DFT results

Compound	System	Functional	Remark	Lowest segregation energy E_seg,min with respect to the most stable solute site in bulk Cu (negative if bound) [eV]
zinc at the Σ27 (115)[1-10] symmetric tilt grain boundary in fcc Cu	solute coverage of 1.0 nm⁻²	DFT-r2SCAN	this method missed its lab check; may depend on the cell's size	-0.10